First-principles data

Q: What does r2SCAN+rVV10 with HSE06 band edges give for a substitutional nitrogen impurity at the sulfur site (N_S) in BaS4SnZn [#43] (16b (0.03 0.38 0.63), allowed μi giving the lowest defect E_form)?
A: The charge-state +2 formation energy (EF at the VB maximum) is 2.54 eV, the charge-state +1 formation energy (EF at the VB maximum) is 4.01 eV, the charge-state 0 formation energy (EF at the VB maximum) is 3.68 eV and the charge-state -1 formation energy (EF at the VB maximum) is 4.83 eV.

Task: estimate the r2SCAN+rVV10 with HSE06 band edges result for a substitutional arsenic impurity at the selenium site (As_Se) in rhombohedral bismuth selenide [#166] (6c position, (x, y, z) = (0, 0, 0.21), growth chemical potentials minimizing the defect's E_form) (remark: further charges may be stable).
Answer: charge-state +1 formation energy (EF at the VB maximum) 0.89 eV and charge-state -1 formation energy (EF at the VB maximum) 0.97 eV